wurtzite zinc monosulfide, started as wurtzite | PET-OMAD-S (machine-learned potential) | energy relative to the P63mc (form 1) structure 1.63 meV/atom
6H-SiC (P63mc), started as P63mc (form 2) | PBE | energy relative to the P63mc (form 1) structure -0.09 meV/atom